Computed values

Crystal	Symmetry	Case	Functional	Remark	Result
Nb	Im-3m	freestanding [100]-oriented nanowire, 1.06 nm in diameter,, 16 atoms per repeat	RPBE on rescaled r2SCAN geometries	run without spin, though it may be magnetic	density of states at the Fermi level 1.36 states/(eV atom)
gaseous ZrF4(thf)	-	name: tetrafluoro(tetrahydrofuran)zirconium	ωB97X-D3(BJ)	-	Zr–F distance (center to ligand) 1.923 Å; zirconium–oxygen distance 2.306 Å; smallest F–Zr–F bond angle 99 °; largest F–Zr–F bond angle 121 °; smallest fluorine–zirconium–oxygen angle 80 °; largest angle subtended at Zr by F and O 178 °
gaseous MoBr(CO)3	-	name: bromotricarbonylmolybdenum	ωB97X-D3(BJ)	-	molybdenum–bromine distance 2.433 Å; smallest molybdenum–carbon internuclear separation (central atom to ligand) 1.930 Å; maximum Mo–C distance (central atom to ligand) 1.983 Å; smallest bromine–molybdenum–carbon angle 110 °; largest angle subtended at Mo by Br and C 135 °; smallest C–Mo–C bond angle 82 °
CH2COH_ads on nickel (111)	-	-	r2SCAN+rVV10//rev-vdW-DF2	the same calculation in rev-vdW-DF2 missed its lab check	ΔE_form with CH4, H2O and H2 gases as the energy reference 2.54 eV
4H-SiC	P63mc	gallium incorporated on the silicon sublattice next to the hydrogen interstitial, 4H polytype, charge 0, C1 symmetry, local vibrational mode: the 2nd highest of 3, a bend or wag of H across its bond to C	r²SCAN	-	harmonic frequency shift on replacing the defect's hydrogen with deuterium -322.0 cm-1; harmonic isotopic frequency ratio ω_H/ωD (D substituted for the H atom of the defect) 1.323; Δν_harm (¹²C→¹³C, one C at 1.10 Å from defect H) -4.3 cm-1
atomic F adsorbed on fluorinated rutile TiO2(110), with 5.2 terminal F and 5.2 bridging F per nm²	-	coverage 0.87 per nm²	r2SCAN+rVV10	the surface is metastable, as it has a lower form; a bond of the surface opens	Q_Bader(adsorbate), net -0.56 e; adsorption-induced vacuum level shift -0.28 eV; magnitude of the net Hirshfeld spin moment on the adsorbate 0.00 μB
Si dangling bond back-bonded to two Si and one O near the interface of the HfO2/SiO2/Si(001) stack	-	0.6 Å into the Si from interface 1, the upper (001) face of Si against SiO2, total charge 0, reaction: Si-H → H in one of that atom's back bonds	RPBE	one path at one site in one model; the same calculation in HSE06 missed its lab check	forward barrier height 2.00 eV
Si	Fd-3m	ordered Pb-for-Si substitution (1 per 16 Si sites), neutral Si15Pb cell of symmetry F-43m	GGA-PBEsol	-	mean a-axis lattice parameter in terms of the host cell 5.520 Å
an adlayer of CH3O on N/Ti-terminated TiN(100)	-	1.07 nm² cell	rev-vdW-DF2	-	Φ at 9.3 adsorbates per nm² 3.28 eV; Δq_Bader per adsorbate (mean, negative for electron gain) at 9.3 nm⁻² -0.50 e; Φ at 10.2 adsorbates per nm² 3.18 eV; Δq_Bader per adsorbate (mean, negative for electron gain) at 10.2 nm⁻² -0.50 e; Φ at 11.2 adsorbates per nm² 3.31 eV; Δq_Bader per adsorbate (mean, negative for electron gain) at 11.2 nm⁻² -0.49 e
antiparallel BL PtSe2 in the AbC AcB → AbC BaC sliding transition	-	at -4% biaxial strain, sites lettered from the bottom, anions in capitals	rev-vdW-DF2	the same calculation in r2SCAN+rVV10 missed its lab check; sensitive to the choice of valence shells	shear soliton width (Frenkel-Kontorova model) 2.86 nm
O3 on the bare platinum (111) surface	-	coverage 0.94 per nm², intact	rev-vdW-DF2	at best metastable, as a reacted form is lower in r2SCAN+rVV10	shortest adsorbate–surface O–Pt distance 2.02 Å
solid Rh(nbd)(C5H5)	-	molecular crystal, space group C2/c, 8 formula units per primitive cell, hypothetical packing copied from the Co analogue, an ordered model of a disordered crystal	rev-vdW-DF2	this method missed its lab check on differences between like compounds; this functional's sublimation energies depend on the pseudopotentials	ΔE_sub (static, no vibrations) 93.0 kJ mol⁻¹; sublimation enthalpy at 298 K from the static energy with a −2RT correction 88.0 kJ mol⁻¹; energy required to separate the crystal into isolated molecules frozen at their crystal geometry 93.6 kJ mol⁻¹; ΔE_relax (isolated molecule, crystal geometry → optimized geometry) -0.6 kJ mol⁻¹